DFT results

We ran PET-OMat-S (machine-learned potential) on a (0001)-oriented surface of hcp metallic silver (12.0 Å film) and found that its surface energy is 0.7 J/m². In experiments on Ag (Fm-3m), the mean surface energy is 1.14 J/m².
We ran DFT-LDA on a (001)-oriented surface of W₂MoSi₆ (C222, No. 21) (19.8 Å film) (remark: doubtful: it includes the strain energy of another functional's geometry) and found that its surface energy is 2.3 J/m².